Simulation summary

crystal  functional  remark  E(step foot) − E(terrace) [eV]
isolated Pd adatom at the B-type step (triangular microfacet) on Rh(111)  DFT-PBEsol  -  -0.828
isolated Hf adatom at the B-type step (triangular microfacet) on Pt(111)  RPBE  the adatom is metastable, as it's lower once it enters or rearranges the surface  -1.016